compound; symmetry; system; theory; remark; result
(100)-oriented Al1 N1 O2 Zn2 surface; Cmc21, #36; 14.2 Å thick film; TM; -; ionization energy 5.59 eV
(001)-oriented Ca4 Fe1 O5 surface; I4/m, #87; 9.4 Å thick film; DFT-PBEsol; -; "density of states within about 0.2 eV of the Fermi energy 0.291 states/eV per atom; near-E_F spin polarization -100 %; highest spin magnetic moment among all atomic sites 3.501 Bohr magnetons"
Ag2GeS2Te; Imm2; (010) surface, 11.9 Å film; hybrid DFT (HSE06); -; surface energy 0.19 J m-2
Au1 O4 P1; C2/c, #15; Se replacing O (site 2 of 2), x_Se = 4.17%; DFT (r2SCAN); doubtful: the result may have an error that comes from the set-up or the analysis; calculated max. energy gap near E_F 1.424 eV
ScBiSb2Se6; -; neutral Se vacancy (site 6 of 6) in a sheet, 20-atom cell, from the pure elements; DFT-PBEsol; -; formation energy E_f 1.64 eV
Ag5 Ca1 In1; I-4m2, #119; neutral Ca vacancy, 28 atoms per supercell, pure elements as reference; PET-OMat-S (machine-learned potential); -; formation energy E_f 2.14 eV
LuHCl; R-3m; sheet, 3 layers; LDA (VWN); -; density of states within about 0.2 eV of the Fermi energy 0.145 states/eV per atom
Cd7 Se1 Te7 Zn1; Cm, #8; Sb replacing Te (site 3 of 7), substituted fraction x = 1/21; hybrid DFT (HSE06); -; calculated E_gap (HOMO-LUMO) 0.000 eV